Computed values

| compound | symmetry | system | method | remark | E_f [eV] |
|---|---|---|---|---|---|
| Cu2PtC6N8H6 | P-3m1 | neutral V_H defect, 69-atom cell, from the pure elements | DFT-LDA | doubtful: it includes the strain energy of another functional's geometry | 2.51 |